r2SCAN meta-GGA gives Hf<sub>3</sub>SiC (space group Cmcm, orthorhombic) a heat of formation of -0.87 eV atom⁻¹.
r²SCAN+rVV10 predicts that Ba<sub>2</sub>ZnUO<sub>6</sub> (space group Fm-3m, cubic) has a bulk modulus K of 128 GPa.
r²SCAN+rVV10 predicts that B1 MgS has a m<sub>e</sub>* of 0.36 m_e.
r2SCAN meta-GGA predicts that the (210) face of ordered Mg<sub>0.75</sub>Zn<sub>0.25</sub>O (space group Pm-3m, cubic) has a surface energy of 1.68 J/m^2.
r2SCAN meta-GGA predicts that PtCu3 (space group Pm-3m) has a shear modulus of 61 GPa and a modulus of elasticity in tension of 166 GPa.
r2SCAN meta-GGA gives the (100) surface of BaTa2O6 (space group Fm-3m) (atoms: as cut) a semi-local DFT ionization potential (IP) of 6.32 eV and a CBM depth below vacuum (semi-local functional) of 3.82 eV.
r²SCAN+rVV10 predicts that the (211) surface of cubic perovskite BaNbO3 (space group Pm-3m) has a vacuum work function of 2.62 eV.
r²SCAN+rVV10 predicts that the (110) face of AgInTeSe (space group I2<sub>1</sub>2<sub>1</sub>2<sub>1</sub>, orthorhombic) has a CBM depth below vacuum (semi-local functional) of 4.86 eV and a semi-local DFT ionization potential (IP) of 5.40 eV.
RPBE gives the (10-11) face of Rh<sub>3</sub>Se<sub>8</sub> (space group R-3, rhombohedral) an energy of adsorption of OH (GGA-RPBE) of 0.63 eV, an energy of adsorption of OOH (GGA-RPBE) of 3.73 eV and an E<sub>ads</sub>(OH) − E<sub>ads</sub>(OOH) (RPBE) of -3.102 eV.
r²SCAN0 gives Y<sub>8</sub>Si<sub>7</sub>O<sub>25</sub>(NO<sub>3</sub>) (space group Cm, monoclinic) (remark: the magnetic order is undecided) a site magnetic moment (max.) of 0.35 Bohr magnetons and a magnetization of 0.02 T.
r²SCAN+U+rVV10 predicts that inverse trirutile Cr2WO6 (space group P42/mnm) has a ρ<sub>calc</sub> of 6.86 g/cm3 and a formation energy with respect to competing phases of -28 meV/atom. When it is measured, the density is 6680 kg/m³.
r²SCAN+rVV10 gives CePtCuGe2 (space group P4/nmm) (remark: the magnetic order is undecided) a magnetization M of 0.00 μB per atom.
r2SCAN meta-GGA gives Ca<sub>2</sub>Au<sub>2</sub>Pb (space group P4/mbm, tetragonal) a calculated bandgap energy of 0.00 eV.
r2SCAN meta-GGA gives the (42-1) face of Sr<sub>2</sub>Hf<sub>3</sub>S<sub>8</sub> (space group C2/m, monoclinic) a surface energy of 0.48 J/m^2.
r2SCAN meta-GGA predicts that Sn<sub>3</sub>SiO<sub>5</sub> (space group P2<sub>1</sub>, monoclinic) has a cell volume per atom of 15.9 Å³/atom.
r2SCAN meta-GGA predicts that GdRhIn<sub>2</sub> (space group Cmcm, orthorhombic) has a shear modulus of 31 GPa and a modulus of elasticity in tension of 84 GPa.